HSEsol predicts that Co3Pt3Ni2 (space group Fmmm) (remark: doubtful: the cell and its end members may not have kept one structure) has an energy relative to the composition-weighted average of Co3Ni and Pt3Ni in their Pm-3m forms of -222.6 meV per atom.